{"formula": "ReSbOF9", "sg": "No. 14", "xc": "r²SCAN+rVV10", "electrons per atom (filled shells, O 2p)": 4.3, "band centre from the valence band top (filled shells, O 2p) [eV]": -5.03, "electrons per atom (filled shells, F 2p)": 5.5, "band centre from the valence band top (filled shells, F 2p) [eV]": -4.82}